Calculated properties

Compound; Case; Method; d_F–P of the adsorbed species [Å]
PF3 on the Si-terminated PtSi(011) surface (axes b < a < c) with a precoverage of 10.1 Si per nm²; 1.58 nm² cell; rev-vdW-DF2; 1.60